Calculated properties

crystal & space group & system & functional & remark & result \\
\hline
C$_{4}$H$_{6}$N$_{4}$O$_{3}$Se$_{2}$ & P$\bar{1}$, no. 2 & biaxially strained by -1.6% in the (100) plane & HISS & - & electron effective mass 2.83 mₑ \\
Ba$_{2}$NiP$_{2}$ & I4/mmm, no. 139 & at 3 GPa & SCAN+rVV10 & - & net spin moment 0.4 μB/atom \\
CrRu$_{3}$ & Pmmn, no. 59 & - & LDA & - & calculated E$_{gap}$ 0.0 eV \\
As$_{8}$Hf$_{3}$Sc$_{5}$ & R$\bar{3}$m, no. 166 & - & HSE06 & - & heat of formation -1.4 eV per atom \\
AlCo$_{2}$Cu$_{2}$GaTi$_{2}$ & P$\bar{4}$m2, no. 115 & - & r2SCAN & - & heat of formation -0.4 eV per atom \\
AuNiPd$_{4}$Sn$_{4}$ & Pm, no. 6 & - & MACE-MPA-0 (machine-learned potential) & - & heat of formation -0.4 eV per atom \\
Ti2S3 & R-3 & +1.5% uniaxial strain along [11-20] & HSE06 & - & atomic volume 18 A^3/atom \\
CH$_{6}$F$_{6}$N$_{3}$As & R$\bar{3}$m, no. 166 & - & rVV10 & without LO-TO splitting & maximum zone-center phonon frequency (no LO-TO splitting) 3568 cm-1 \\